DFT results

Crystal, Space group, System, Method, Remark, Result
cubic Rh, "Fm-3m, no. 225", nitrogen diffusing interstitially, RPBE + harmonic transition-state theory on rescaled r²SCAN geometries and vibrations, the same calculation in r2SCAN missed its lab check on diffusivities, log10 of the diffusivity in m²/s (100 °C) -22.1; log10 of the diffusivity in m²/s (400 °C) -15.1; log10 of the diffusivity in m²/s (800 °C) -11.8; activation energy of diffusion (Arrhenius slope at 400 °C) 1.17 eV; log10 of the diffusion prefactor D0 in m²/s (400 °C) -6.3
a-Al2O3 slab with 7.2 surface OH per nm², -, "reaction O-H* + SiCl4 → O-SiCl3* + HCl, surface cell area 1.11 nm²", rev-vdW-DF2//r²SCAN+rVV10, not checked against measurements; one patch of a glass that a learned potential made; other bonds change too; the slab has a lower form, reaction energy (from the separated reactants to the adsorbed products) -1.38 eV; reaction energy (from the separated reactants to the separated products) -0.96 eV; desorption energy of the gaseous product 0.42 eV
"bare cubic TaN(100), distorted", -, "reaction MoO2Cl2 → MoOCl2* + O*, surface cell area 1.54 nm²", r²SCAN+rVV10, not checked against measurements; a structure isn't fully relaxed; other bonds change too; the ideal slab's distortion is peculiar to this cell; the product is barely a minimum, reaction energy (from the separated reactants to the adsorbed products) -5.43 eV
"Si(100)-(2×1), with one NH2 and one H on each dimer, and every NH2 on the same side of the row", -, "band of the scissor of NH2 bonded to Si (4 modes per cell), 1.2 nm² cell", rev-vdW-DF2, -, harmonic wavenumber (intensity-weighted mean) 1525 cm-1
hexagonal wurtzite Al0.67Sc0.33N(0001) slab between the Rh-terminated (001) surfaces of two RhAl electrodes shorted together, -, "8-cation-layer monodomain film, minority cations ordered in zigzag chains, sharp interfaces, CsCl-structure RhAl electrodes strained to the film lattice", PBEsol with a finer k-mesh on r²SCAN+rVV10 geometries, the same calculation in HSE06 missed its lab check; the electrode is strained by up to 5.3%, electron barrier (interface that the polarization points away from) 1.54 eV; electron barrier (interface that the polarization points toward) 0.70 eV; hole barrier (interface that the polarization points away from) 1.02 eV; hole barrier (interface that the polarization points toward) 1.86 eV
InGaZnO4, P2/m, "Zn on In's site, Ga and Zn ordered in rows, charge +1, spin 1, on the In site with 6 O at a mean 2.19 Å, about Cs symmetry, nucleus: Ga with 5 O at 1.87 to 2.16 Å, 3.92 Å from the atom with the most spin", DD-PBE0 on HSE06 geometries, the isotropic part lacks core polarization, isotropic ⁶⁹Ga hyperfine coupling a -10.7 MHz; axial ⁶⁹Ga hyperfine coupling b (A∥ = a + 2b) -0.21 MHz
the reaction Co(CO)3(NO)(g) + 4 SiH2I2(g) → CoSi2(s) + 2 SiI4(g) + 3 CO(g) + 4 H2(g) + NO(g), -, -, RPBE//rev-vdW-DF2, "this method missed its lab check, putting depositions too far uphill", electronic reaction energy 2.53 eV; reaction free energy with each gas at 1 bar (200 °C) -0.36 eV; reaction free energy with each gas at 1 bar (300 °C) -0.89 eV; reaction free energy with each gas at 1 bar (400 °C) -1.43 eV
InGaZnO4 (R3m) containing 1.4×10²¹ cm⁻³ of Zr_Zn defects (11.1% of Zn sites), -, "Ga and Zn ordered into separate layers, periodic impurities in the neutral charge state, lattice vectors from r2SCAN before doping, SOC off", LAK on r²SCAN geometries, the same calculation in HSE06 missed its lab check, calculated change in the band gap on doping (between the host-like band edges) 0.176 eV